First-principles data

We ran DFT-r2SCAN on NbTiAgO<sub>5</sub> in P2<sub>1</sub>/m and found that its volume is 13.8 A^3/atom.
We ran DFT-r2SCAN on W<sub>3</sub>Ti<sub>2</sub>N<sub>6</sub> in P6<sub>3</sub>/mcm and found that its volume is 10.3 A^3/atom.